Simulation summary

- Hf-Al compound Hf2Al [I4/mcm]: r²SCAN maximum phonon wavenumber 419 cm⁻¹, arithmetic mean of the phonon frequencies 168 cm⁻¹, Debye temperature from the first moment of the phonon density of states 323 K, largest gap in the vibrational density of states (VDOS) 82 cm⁻¹, energy of zero-point lattice vibrations 31.3 meV/atom, specific heat capacity at constant volume cV (T = 298 K) 0.182 J g⁻¹ K⁻¹
- magnesium vanadium oxide MgV4O10 [Amm2]: r2SCAN+U maximum phonon wavenumber 1121 cm⁻¹, highest LO phonon frequency at Γ 1116 cm⁻¹, arithmetic mean of the phonon frequencies 415 cm⁻¹, Debye temperature from the first moment of the phonon density of states 797 K, largest gap in the vibrational density of states (VDOS) 50 cm⁻¹, energy of zero-point lattice vibrations 77.2 meV/atom
- beta-Ca3N2: r²SCAN maximum phonon wavenumber 522 cm⁻¹, highest LO phonon frequency at Γ 522 cm⁻¹, arithmetic mean of the phonon frequencies 270 cm⁻¹, Debye temperature from the first moment of the phonon density of states 517 K, largest gap in the vibrational density of states (VDOS) 0 cm⁻¹, energy of zero-point lattice vibrations 50.1 meV/atom
- rubidium titanium oxide Rb2TiO3 [Cmce]: r²SCAN maximum phonon wavenumber 860 cm⁻¹, highest LO phonon frequency at Γ 860 cm⁻¹, arithmetic mean of the phonon frequencies 274 cm⁻¹, Debye temperature from the first moment of the phonon density of states 526 K, largest gap in the vibrational density of states (VDOS) 187 cm⁻¹, energy of zero-point lattice vibrations 51.0 meV/atom
- yttrium platinum silicide YPt2Si2 [P4/nmm]: r²SCAN maximum phonon wavenumber 397 cm⁻¹, arithmetic mean of the phonon frequencies 192 cm⁻¹, Debye temperature from the first moment of the phonon density of states 368 K, largest gap in the vibrational density of states (VDOS) 127 cm⁻¹, energy of zero-point lattice vibrations 35.6 meV/atom, specific heat capacity at constant volume cV (T = 298 K) 0.213 J g⁻¹ K⁻¹
- strontium aluminum ruthenium oxide Sr6AlRu2O12 [C2/m]: r²SCAN (remark: may be too low, without LO-TO splitting) maximum phonon wavenumber 782 cm⁻¹
- ν-DyBO3: r²SCAN maximum phonon wavenumber 1485 cm⁻¹, highest LO phonon frequency at Γ 1485 cm⁻¹, arithmetic mean of the phonon frequencies 506 cm⁻¹, Debye temperature from the first moment of the phonon density of states 971 K, largest gap in the vibrational density of states (VDOS) 207 cm⁻¹, energy of zero-point lattice vibrations 94.1 meV/atom
- copper tungsten oxide CuWO4 [P-1]: r²SCAN maximum phonon wavenumber 1015 cm⁻¹, highest LO phonon frequency at Γ 1012 cm⁻¹, arithmetic mean of the phonon frequencies 385 cm⁻¹, Debye temperature from the first moment of the phonon density of states 738 K, largest gap in the vibrational density of states (VDOS) 78 cm⁻¹, energy of zero-point lattice vibrations 71.6 meV/atom